crystal; symmetry; functional; atomic volume [Å3/atom]
Sn2Au2CuAg; Immm, No. 71; PBE+D3(BJ); 19.2